Formula  Space group  Theory  Formation energy [eV per atom]
CdZnPb$_{2}$Sb$_{4}$  I$\bar{4}$, no. 82  HSE06  -0.01
Hf3TiSe8  C2/m  r2SCAN  -1.34
Ba$_{3}$SrZn$_{2}$P$_{2}$Sb$_{2}$  Pm, no. 6  r2SCAN  -1.08
Ag$_{2}$TeI$_{6}$  R$\bar{3}$, no. 148  r²SCAN+D3(BJ)  -0.44